Simulation summary

compound & space group & functional & ΔHf [eV atom⁻¹] \\
\hline
O6 Sr2 Ti1 Zr1 & Pmm2 & SevenNet-l3i5 (machine-learned potential) & -3.2 \\